Cu₃Ni₃Ru₃Nb₂Ta (P1̄, no. 2) | rev-vdW-DF2 (remark: doubtful: it includes the strain energy of another functional's geometry) | energy of mixing ΔE_mix (reference states: NbRuNiCu and TaRuNiCu, both in space group Pmmm): 0.128 meV atom⁻¹